Computed values

With PBEsol+DMFT at 600 K, we obtain for KMn2PSe (I4mm) (double counting: following, kelvin: 600) a smaller of the magnetic-ion shares of the valence and conduction band edge states in DMFT, taken as 0 when no gap exists or a wide band sets it of 47 %.
Calculations on cubic MoMnGe (F-43m, No. 216) (double counting: fixed, kelvin: 600) with PBEsol+DMFT at 600 K with a fixed double counting yield a smaller of the magnetic-ion shares of the valence and conduction band edge states in DMFT, taken as 0 when no gap exists or a wide band sets it of 0.0 %.
With PBEsol+DMFT at 600 K with a fixed double counting, we obtain for LuMn3B2 (P6/mmm) (double counting: fixed, kelvin: 600) a smaller of the magnetic-ion shares of the valence and conduction band edge states in DMFT, taken as 0 when no gap exists or a wide band sets it of 0.0 %.
Calculations on Rh2FeGa (Fm-3m) (double counting: fixed, kelvin: 600) with PBEsol+DMFT at 600 K with a fixed double counting yield a smaller of the magnetic-ion shares of the valence and conduction band edge states in DMFT, taken as 0 when no gap exists or a wide band sets it of 0.0 %.